DFT results

At the DFT-PBE level, Ta3MoO8 (space group Immm) (at 20 GPa) shows a total magnetic moment per atom of 0.1 Bohr magnetons per atom.